Simulation summary

Within HSE06 hybrid DFT, a V_S⁰ center (next to 1 Pt and 2 Sn) in a sheet of PtS6SnTa (27 atoms/cell) (remark: doubtful) is found to have a work function Φ of 5.3 eV.
A (010)-oriented surface of IrNiY2 [P2_1/m, no. 11] (film thickness 8.1 Å) was studied in vdW-DF, where its work function Φ equals 2.8 eV.
Within DFT-LDA, a slab model of the (110) surface of Sc4SrZn5 (approximately 7 Å thick, indexed in the ordered unit cell, with Na on the outermost Sr sites) is found to have a work function Φ of 3.2 eV.
The (100) surface of PbCdSnTe3 [Imm2] (6.6 Å film) was studied in r2SCAN meta-GGA, where its work function Φ equals 4.5 eV.
A (001)-oriented surface of La5RuTe4 [I4/m, no. 87] (film thickness 6.4 Å) was studied in r2SCAN+SOC, where its work function Φ equals 3.1 eV.
A slab model of the (110) surface of FeGaV (about 10 Å thick, with indium in place of the outermost gallium) was studied in DFT (PBEsol), where its work function Φ equals 4.4 eV.
Within DFT (PBEsol), the (110) surface of Mg2RhAu [Fm-3m] (6.7 Å film) is found to have a work function Φ of 4.3 eV.
Within HSE12s, the (010) surface of Cu6Zn5Al [Cmmm] (18.9 Å film) is found to have a work function Φ of 4.7 eV.
Within r2SCAN meta-GGA, a slab model of the (001) surface of Cu4Pt (about 7 Å thick, with iron in place of the outermost copper) is found to have a work function Φ of 4.7 eV.
Within GAM, a slab model of the (10-11) surface of Fe4Ni (film thickness ~8 Å, {733}-oriented with respect to the parent cubic axes) is found to have a work function Φ of 4.0 eV.
Within HSE06 hybrid DFT, a (101)-oriented surface of InPd4Y5 [P4/mmm, no. 123] (film thickness 13.7 Å) is found to have a work function Φ of 3.7 eV.
Within r2SCAN+SOC, the (100) surface of AgCu2Al [Pmmn] (12.9 Å film) is found to have a work function Φ of 4.8 eV.
A (101)-oriented surface of BMo4Si [P4/mcc, no. 124] (film thickness 3.7 Å) was studied in r2SCAN meta-GGA, where its work function Φ equals 4.1 eV.
Within BEEF-vdW, the (110) surface of Co5InAl4 [P4/mmm] (6.0 Å film) is found to have a work function Φ of 4.9 eV.
A (110)-oriented surface of PtRh2Ru [P4mm, no. 99] (film thickness 7.6 Å) was studied in r2SCAN meta-GGA, where its work function Φ equals 5.2 eV.
S substituting for Cl (site 3 of 3) in a sheet of VNICl3 (16.7% S) was studied in optPBE-vdW (remark: doubtful), where its work function Φ equals 6.7 eV.